DFT results

copper indium diselenide (CuInSe2) (P3m1, #156), (11-20)-oriented surface, 4.1 Å film | PBE (remark: doubtful: it includes the strain energy of another functional's geometry) | γ_surf 0.20 J/m²
aluminum arsenide (AlAs), (110)-oriented surface, 22.3 Å film | PBE | γ_surf 0.71 J/m²